crystal, system, functional, remark, Fermi level above the amorphous Al2O3 VBM at which charge states +4 and +3 have equal formation energy [eV]
an O vacancy with added 2 H near the interface of amorphous Al2O3 on amorphous SiO2, 2.6 Å into the amorphous Al2O3 from interface 1, r²SCAN, one site in one model; a metastable level in HSE06; the passivant doesn't stay bonded at the defect; an unsure charge correction; the same calculation in HSE06 missed its lab check, 2.45